Calculated properties

Within r2SCAN+rVV10, Sb56Se44 glass (remark: a learned potential made the glass; its conductivities tend to be high) is found to have a minimum thermal conductivity at 300 K (Cahill-Pohl model) of 0.28 W m-1 K-1, a Cahill-Pohl minimum thermal conductivity at high temperature of 0.28 W m-1 K-1, a longitudinal sound velocity of 2.38 km s⁻¹ and a S-wave velocity of 1.29 km s⁻¹.